{"compound": "3C-SiC", "system": "Cu_C center, defect charge +3, off-center Cu resembling an interstitial next to a vacancy, scattering by free carriers excluded, 1e20 defects per cm³", "method": "PBEsol (partly with r2SCAN force constants) + T-matrix and Boltzmann transport", "remark": "the same calculation in r2SCAN missed its lab check on dopants that give free carriers; the defect's scattering is probably a little low; may not be converged in the phonon mesh; from a small supercell, whose images affect the defect strongly", "κL (300 K, defect IFC perturbation only) [W/mK]": 192}